DFT results

ordered LiCl0.5Br0.5 in P4/mmm, neutral hydrogen interstitial defect (H_i), 32-atom cell, from the pure elements
functional: PET-OMat-S+D3(BJ) (machine-learned potential)
formation energy: 2.56 eV

1T'-TaTe2 in C2/m, neutral O interstitial, 27-atom cell
functional: DFT (PBE)
near-Fermi-level density of states (DOS, window half-width ≈ 0.4 eV): 0.379 states/eV per atom

(11-20) Pb1 Se1 Sn1 Te1 surface in R3m, 6.6 Å film
functional: DFT-LDA
CBM depth below vacuum: 4.35 eV

(010) Al2 Ti1 surface in Cmmm, 18.1 Å film
functional: DFT (PBEsol)
surface formation energy: 1.74 J m-2

(110) Cd1 Co1 Ir1 Si1 surface in P4mm, 8.0 Å film
functional: DFT-LDA
remark: doubtful: it includes the strain energy of another functional's geometry
surface formation energy: 2.04 J m-2

(010) nickel monosilicide surface in Pmmn, 16.4 Å film
functional: DFT (r2SCAN)
surface formation energy: 1.77 J m-2

demicheleite-(Cl) (bismuth sulfochloride), substitutional phosphorus impurity at the sulfur site (P_S), 1 in 8
functional: PBE+D3
remark: doubtful
total spin magnetic moment of the cell: 0.000 Bohr magnetons
largest local magnetic moment (spin contribution): 0.000 Bohr magnetons

(110) zinc blende boron arsenide surface, 20.4 Å film
functional: DFT (r2SCAN)
CBM depth below vacuum: 4.72 eV

palladium, substitutional silver (Ag_Pd), 1 in 27
functional: DFT (PBE)
remark: doubtful: the average over energy may be far from the value at the Fermi level itself, and can even change the other way
near-Fermi-level density of states (DOS, window half-width ≈ 0.4 eV): 1.569 states/eV per atom

SnGeSi6 in P-42m
functional: DFT (PBEsol)
calculated gap between the highest occupied and lowest unoccupied levels: 0.018 eV

ordered NiGa0.25Al0.75 in P4/mmm, substitutional indium impurity at the aluminum site (In_Al) (site 1 of 2), 16.7% In
functional: DFT (PBE)
near-Fermi-level density of states (DOS, window half-width ≈ 0.4 eV): 0.442 states/eV per atom

NbN, (11-20) film, about 7 Å thick, with Ta for the outermost Nb
functional: DFT (PBEsol)
near-Fermi-level density of states (DOS, window half-width ≈ 0.2 eV): 0.553 states/eV per atom

(110) ordered RbCl0.5I0.5 surface in P4/mmm, 5.8 Å film
functional: DFT (PBEsol)
calculated minimum direct band gap: 3.792 eV

Fe1 Ge1 Pt1 Si1 in P2_1
functional: DFT (PBE)
remark: doubtful
lowest Γ-point phonon frequency excluding acoustic modes (imaginary reported as negative): 59.98 cm⁻¹

ordered Ba0.5Sr0.5Si2 in P2/m
functional: DFT (PBEsol)
near-Fermi-level density of states (DOS, window half-width ≈ 0.4 eV): 0.292 states/eV per atom

(110) Ag1 Cu1 Pt1 Zn1 surface in Pmm2, 4.5 Å film
functional: optB88-vdW
remark: doubtful: the k-mesh, or the interpolation on it, may be too coarse
E_vac − EF: 5.09 eV